DFT results

r²SCAN gives an Ag dopant on a W site in tungsten diphosphide [Cmc2$_1$, no. 36] (8.33% Ag doping) an a-axis length of 3.187 angstrom, a length of lattice vector b of 11.26 angstrom, a c of 5.019 angstrom, a ⟨d$_{NN}$⟩ (dopant site, 7-fold coordination) of 2.610 angstrom and a per-atom volume change ΔV/V$_0$ of 1.516 %.

r2SCAN+D3(BJ) gives an I dopant on a Te site (next to 3 W) in WMoSe$_2$Te$_2$ [Pmm2, no. 25] (1 out of 8) an a-axis length of 3.414 angstrom, a length of lattice vector b of 13.64 angstrom, a c of 5.930 angstrom, a ⟨d$_{NN}$⟩ (dopant site, 3-fold coordination) of 2.757 angstrom and a per-atom volume change ΔV/V$_0$ of -0.169 %.